{"compound": "Ti3TaGa2C2 (titanium tantalum gallium carbide)", "space_group": "P3m1", "method": "r²SCAN", "N(E) within ~0.2 eV of EF [states/eV per atom]": 0.360}